DFT (r2SCAN) run on intermetallic Ta₄Ru [I4/m] finished: elastic constant (C16) = -5.2 GPa